Ba₂O₉PbSn₃ in P4/mmm, [100] axis strained uniaxially by +3%
functional: r²SCAN
remark: doubtful
hole mass (harmonic mean over directions): 1.161 m_e

calcite-type lutetium borate, ε_biax = -2% in the (0001) plane
functional: r²SCAN
hole mass (harmonic mean over directions): 1.310 m_e
energy relative to the unstrained cell: 9.218 meV/atom
mean in-plane stress, positive in tension: -6.013 GPa

O₂SnZn in P2₁/m
functional: PBE+D3(BJ)
hole mass (harmonic mean over directions): 1.385 m_e

Cd2Zn3S4Se in R3m, -2.4% biaxial strain in the (0001) plane
functional: PBEsol
hole mass (harmonic mean over directions): 0.323 m_e
energy relative to the unstrained cell: 10.05 meV/atom
mean in-plane stress, positive in tension: -2.941 GPa

Cd₆S₃Se₂Te in Cm, [001] axis strained uniaxially by -1%
functional: PBE+D4
hole mass (harmonic mean over directions): 0.256 m_e

ordered GeSe₀.₇₅S₀.₂₅ in P1̄
functional: r²SCAN
hole mass (harmonic mean over directions): 0.387 m_e

tetragonal rutile tin dioxide, [001] axis strained uniaxially by +3%
functional: LDA
hole mass (harmonic mean over directions): 1.373 m_e
energy relative to the unstrained cell: 9.453 meV/atom
uniaxial stress, positive in tension: 8.111 GPa

GeO₆Si₂ in C2, +2.4% strain along [001], no Poisson relaxation
functional: LDA
remark: doubtful
hole mass (harmonic mean over directions): 3.785 m_e

PbSb2O6-type CaSb2O6 in P-31m
functional: RPBE
remark: doubtful
hole mass (harmonic mean over directions): 3.958 m_e

ZrPI, sheet, +3% biaxial strain in its plane
functional: PBEsol
remark: doubtful
hole mass (harmonic mean over directions): 0.372 m_e

AlGaO₅Sn in P2/m
functional: PBEsol
hole mass (harmonic mean over directions): 3.944 m_e

InAlSe3 in R-3c
functional: mBJ
hole mass (harmonic mean over directions): 0.184 m_e

LuO₇Si₂Y in C2, ε_biax = +0.8% in the (001) plane
functional: PBE
remark: doubtful
hole mass (harmonic mean over directions): 2.507 m_e

Hf3Zr2S10 in C2/m, +1% uniaxial strain along [010]
functional: PBE+D3(BJ)
hole mass (harmonic mean over directions): 0.647 m_e
energy relative to the unstrained cell: 0.846 meV/atom
uniaxial stress, positive in tension: 1.325 GPa

ordered Sn₀.₂₅Si₀.₇₅C in Amm2, [100] axis strained uniaxially by +0.8%
functional: r²SCAN
hole mass (harmonic mean over directions): 0.447 m_e
energy relative to the unstrained cell: 0.874 meV/atom
uniaxial stress, positive in tension: 3.081 GPa

ordered Sn₀.₅Si₀.₅C in P6₃mc, +1.5% shear, axes [11̄00] and [0001]
functional: r²SCAN
hole mass (harmonic mean over directions): 0.480 m_e
energy relative to the unstrained cell: 0.918 meV/atom
shear stress: 1.483 GPa

HfGe3Si2N8 in Pm
functional: PBEsol
remark: doubtful
hole mass (harmonic mean over directions): 1.550 m_e

Pb2MgSe2Te in P-3m1, +0.8% uniaxial strain along [0001]
functional: LDA
hole mass (harmonic mean over directions): 0.220 m_e

Ca2ScVO6 in I4/m, +2% biaxial strain in the (001) plane, other dimensions held
functional: r2SCAN+rVV10
remark: doubtful
hole mass (harmonic mean over directions): 2.210 m_e

Si3CO8 in C2
functional: PBEsol
hole mass (harmonic mean over directions): 2.242 m_e
shear modulus (Hill average): 49.64 GPa
Young's modulus (Hill average): 99.07 GPa

BaSnO2 in P4mm
functional: LDA
remark: doubtful
hole mass (harmonic mean over directions): 0.766 m_e

CaHfMoO₆ in P312
functional: PBE
hole mass (harmonic mean over directions): 4.453 m_e

Br₂LiO₈Rb in R3m
functional: LDA
remark: doubtful
hole mass (harmonic mean over directions): 3.334 m_e

ordered KCl₀.₅Br₀.₅ in P4/mmm, at 1.5 GPa
functional: PBE
hole mass (harmonic mean over directions): 1.364 m_e